{"formula": "MgZnBr4", "sg": "Cmcm", "xc": "DFT (r2SCAN)", "net spin moment [μB per atom]": 0.00}